Computed values

Compound  System  Functional  Remark  C_Q (e²qQ/h) of ¹⁷O [MHz]  Asymmetry ηQ of the quadrupole coupling tensor
underdense amorphous InGaZnO4 of density 5.53 g/cm³  O atom (bonded to 1 In and 2 Ga; 2.75 Å from the defect) at an O vacancy holding one H (charge -1; as H on metal; the missing O was bonded to 2 In and 1 Ga; nearest metals In at 1.9 Å, Ga at 1.9 Å, In at 2.1 Å, Zn at 3.9 Å and Zn at 3.9 Å)  r²SCAN  such values missed their lab check; a learned potential made the glass; metals trap two of the electrons, and in HSE06 such forms are almost never as stable as charge +1  4.31  0.80